Simulation summary

* monoclinic ZrO2, F–N defect pair (F_O–N_O), charge 0, on the O site with 3 Zr at 2.05 to 2.16 Å and the O site with 4 Zr at 2.15 to 2.27 Å, atom: Zr with 5 O at 2.06 to 2.26 Å, 1 N at 2.12 Å and 1 F at 2.32 Å, 2.1 Å from the defect: PBEsol ΔSCF on r2SCAN geometries (remark: such values missed their lab check, which had only other elements) core-level Zr 3d binding-energy shift (relative to the perfect crystal) -0.26 eV